Simulation summary

formula & symmetry & theory & remark & mixing energy relative to TaRuAu and MoRuAu in the I4mm structure [meV atom⁻¹] \\
\hline
TaMo3Ru4Au4 & Imm2, no. 44 & DFT (PBEsol) & doubtful: the cell and its end members may not have kept one structure & 5.259 \\
TaMoRu2Au2 & Amm2 & vdW-DF-C09 & doubtful: it includes the strain energy of another functional's geometry & 13.70 \\